Computed values

hexagonal Ga$_3$PAs$_2$(10$\bar{1}$0) slab [#186], 10.2 Å film / DFT (PBEsol) / surface energy 0.6 J/m2
WGeSi [I4mm], (110) surface, 11.6 Å film / optB88-vdW / surface energy 2.1 J/m2
orthorhombic TlI [#63], two-dimensional crystal, 3 layers / HSE06@PBE / ionization energy 5.5 eV; vs experimental value: TlI (Cmcm): ionisation energy 5.6 eV (p-type)
Au2PdSn3 [P-3m1], Zn substituting for Pd, 25% Zn / DFT-LDA / density of states within about 0.4 eV of the Fermi level 0.381 states/eV per atom
orthorhombic SnPtTe$_4$(110) slab [#74], 8.5 Å film / PET-MAD-S 1.6 (machine-learned potential) / surface energy 0.3 J/m2
TaNbC2 [P-6m2], Bi substituting for Ta, 1 in 8 / PW91 / density of states within about 0.4 eV of the Fermi level 0.325 states/eV per atom
HfSnO4 [Cmmm], (100) surface, 6.8 Å film / DFT (r2SCAN) / mean distance to the nearest neighbour 1.997 Å / distance between the film's outermost nuclei 6.302 Å / shortest distance between two atoms 1.946 Å
monoclinic MnCdV$_2$O$_7$ [#5] / AM05 (remark: not the ground state) / energy of formation -2.1 eV/atom